Simulation summary

- Mn2PtS6 in C2/m: r2SCAN + spin-orbit coupling orbital moments (spins along b, Mn) 0.001 μB, orbital moments (spins along [0.64 0 1], Mn) 0.007 μB
- cubic ZnS(110) on a monoclinic ZnSiO3(100) substrate: r2SCAN+rVV10 work of separation 0.77 J/m², interface dipole 1.32 eV